First-principles data

InP, nitrogen–sulfur complex (N_P–S_P), charge +1, Cs symmetry, local vibrational mode: the 3rd highest of 3 by r²SCAN -> fraction of the mode's kinetic energy localized on the defect's N atom 0.94, tilt of the defect N atom's oscillation direction away from ⟨111⟩ 1 °
GaN, boron–phosphorus complex (B_Ga–P_N), charge 0, Cs symmetry, local vibrational mode: the 7th highest of 7, mostly of atoms other than the defect's B, in a phonon gap by r²SCAN -> squared amplitude of the normalized mass-weighted eigenvector on a P atom 1.96 Å from the defect B 0.50, mode kinetic energy fraction on the top contributor of 3 nearby Ga atoms 0.08, mode kinetic energy fraction on the 2nd-largest contributor of 3 nearby Ga atoms 0.08, fraction of the mode's kinetic energy localized on the defect's B atom 0.08, fraction of the mode's kinetic energy on a nearby Ga atom (3rd largest contribution among 3 such atoms) 0.07, mode kinetic energy fraction on N at 1.65 Å from the defect's B 0.03